DFT results

Crystal; Symmetry; Theory; Result; experiment
C20H11Br2NO2; P-1, #2; r2SCAN+rVV10; computed lowest direct bandgap 1.98 eV; -
Li5TcO5; C2/m, #12; r2SCAN meta-GGA; computed lowest direct bandgap 0.26 eV; -
Cs2Ca2Si3O9; Pc, #7; HSE06 hybrid DFT; "computed lowest direct bandgap 5.99 eV; computed Eg (with SOC) 5.99 eV"; -
ordered ZnTe0.5Se0.5; P-4m2, #115; GW (G₀W₀@r2SCAN); "computed lowest direct bandgap 2.29 eV; QP renormalization factor Z_VBM 0.78; renormalisation factor Z at the conduction-band minimum 0.80; computed Eg (with SOC) 2.06 eV; computed spin-orbit-corrected direct band-gap energy 2.06 eV"; ZnTe0.5Se0.5 (alloy, F-43m): band gap = 2.12 eV